Simulation summary

Within r2SCAN+rVV10, the etch step *RuI + *I → RuI2(g) (the Ru is an adatom, and takes I from the terrace) on Ru(0001) with 1.0×10¹⁴ cm⁻² I adsorbed on the terrace (1.01 nm² cell) (remark: not checked against measurements; the initial surface has a lower form) is found to have a reaction energy (to the adsorbed products, before desorption) of 0.11 eV.
the reaction CH3NCH* → CH2NCH* + H* on Si-terminated IrSi(011) (axes b < a < c) precovered with 7.6 Si per nm² (1.57 nm² cell) was studied in optB88-vdW//rev-vdW-DF2 (remark: not checked against measurements), where its reaction energy (each species adsorbed separately) equals 0.30 eV.
The reaction C=C + HCl → C(Cl)-CH of one molecule with one C=C bond in hydrogenated amorphous carbon (a-C:H, 36 at.% H, C₉₆H₅₄ cell) (at one 1.34 Å bond picked for a low transition state, with the attacked C bonded to 3 C, and the double bond's other C to 1 H and 2 C at angles of 110° and 126° to the bond) was studied in r2SCAN on r2SCAN+rVV10 geometries (remark: the same calculation in r2SCAN+rVV10 missed its lab check on reaction energies; the glass is a bond-switching model), where its reaction energy (from the free gas and the empty glass, negative if favourable) equals -0.26 eV.
the surface reaction CH₃C(C)NH₂_ads → CH₂C(C)NH₂_ads + H_ads on CoSi₂(110), Co/Si termination was studied in r2SCAN+rVV10//rev-vdW-DF2 (remark: not checked against measurements), where its reaction energy (each species adsorbed separately) equals 0.08 eV.
Within optB88-vdW//rev-vdW-DF2, AlH(CH₃)Cl* → Al(CH₃)Cl* + H* on the Al-terminated NiAl(100) surface (remark: this method puts whole depositions too far uphill) is found to have a reaction energy (each species adsorbed separately) of -0.02 eV.
Within optB88-vdW//rev-vdW-DF2, the reaction Ir(CH2CH)(C2H4)(acac)* → Ir(CH2CH)(acac)* + C2H4* on Ir(100) (acac: acetylacetonate) (remark: this method puts whole depositions too far uphill) is found to have a reaction energy (each species adsorbed separately) of -0.10 eV.
the reaction [CH3][N]1[SiH]2[N]([CH3])[C]12[CH3]* → cyclo[C(CH3)N(CH3)SiHN(CH3)]* on Ni(111) was studied in rev-vdW-DF2 (remark: not checked against measurements), where its reaction energy (each species adsorbed separately) equals 0.62 eV.
The reaction In-O + HBr → In-Br + H-O of one molecule with one In-O bond in amorphous InGaZnO4 (at one 2.08 Å bond picked as typical, with the attacked In bonded to 6 O, and the leaving O to 2 Ga and 2 In at angles of 104°, 122° and 131° to the bond) was studied in r2SCAN+rVV10 (remark: this method missed its lab check on reaction energies; a learned potential made the glass; other bonds change too; the search is unsure in glasses with a metal; the molecule falls apart with no barrier; the attacked bond doesn't fully break), where its reaction energy (from the free gas and the empty glass, negative if favourable) equals 1.46 eV.